Simulation summary

HSE06 run on LuVHg (No. 42), under biaxial strain of -3% in the (010) plane finished: maximum spin magnetic moment on a single atom = 2.897 μ_B
PBEsol run on HfVSe₄ (No. 10), under biaxial strain of +0.75% in the (100) plane finished: maximum spin magnetic moment on a single atom = 1.565 μ_B